{"formula": "CuAu-ordered Ga0.5Al0.5As", "sg": "No. 115", "case": "hafnium substituting for aluminum, ordered alloy", "xc": "HSE06", "r_min(Hf–As), charge state q = +1 [Å]": 2.59, "off-center distance of the Hf dopant, charge state +1 [Å]": 0.02}